Simulation summary

PBE0-D3(BJ)/SMD//B3LYP-D4 run on Si–C bond cleavage by HF in the low-k organosilicate cluster model Si(OH)3-CH3 in aqueous solution, 2 additional explicit water molecules, 1 M etchant, associative mechanism (remark: this method missed its lab check) finished: Gibbs energy barrier at 25 °C (largest rise from the reactants or any minimum reached first) = 165.8 kJ/mol, log10 of the Eyring rate per bond in s⁻¹ (25 °C, 1 mol/L of etchant) = -16.3
r2SCAN-D4//ωB97X-D3(BJ) run on gas-phase abstraction Rh(MeCp)(chd) + H → Rh(cyclo[CH2CHCHCHCHCH])(MeCp) + H2, chd: 1,3-cyclohexadiene (remark: the same calculation in ωB97M-V missed its lab check on transition metals' reaction enthalpies) finished: reaction enthalpy at 298 K = -94.3 kJ/mol
r2SCAN meta-GGA run on In substituted for Al at the (211) twin boundary of θ-phase CuAl2, solute on the Al site 0.7 Å away from the interface plane, boundary area of 0.74 nm² per solute atom (remark: not checked against measurements) finished: segregation energy from a substitutional site in bulk CuAl2 (negative if bound) = -0.04 eV
r2SCAN+rVV10 run on Si0.5Ge0.5(100)-2×1 with one F saturating the dangling bond of each dimer atom, etch step (*Si)GeF3 + HF(g) → *SiH + GeF4(g) (HF breaking the last Ge-Si back bond; once the site has reacted with 2 F2), at the Ge that starts bonded to F at 1.70, F at 1.76, F at 1.76, F at 2.27 and Si at 2.37 Å, whose 2.37 Å bond breaks, 1.22 nm² cell (remark: one random arrangement of the alloy) finished: Ge-F distance at the transition state (a bond that the reaction forms) = 1.91 Å, Si-H distance at the transition state (a bond that the reaction forms) = 1.81 Å, F-H distance at the transition state (a bond that the reaction breaks) = 1.20 Å, Ge-Si distance at the transition state (a bond that the reaction breaks) = 2.78 Å, lower bound on the transition state's imaginary frequency = 1013 cm-1